Calculated properties

r²SCAN+rVV10 gives Ga2TeS2 in Cc, No. 9 an average Bader volume per Ga atom of 14.4 Å³, an average Bader volume per Te atom of 37.8 Å³ and an average Bader volume per S atom of 30.1 Å³.
r2SCAN predicts that SrCaAg2P2 in P-3m1, No. 164 has an elastic stiffness C11 of 149 GPa, an elastic stiffness C12 of 57.9 GPa, an elastic stiffness C13 of 30.0 GPa, an elastic stiffness C33 of 83.4 GPa, an elastic stiffness C44 of 33.2 GPa and an elastic stiffness C14 of 5.6 GPa.
HSE06 gives Y4NiCr3O12 in P-1, No. 2 a calculated band gap E_g of 1.57 eV.
HSE06 gives Sr5P8 in C2/m, No. 12 a calculated E_g^dir of 1.91 eV and a bandgap calculated with spin–orbit coupling (SOC) of 1.87 eV.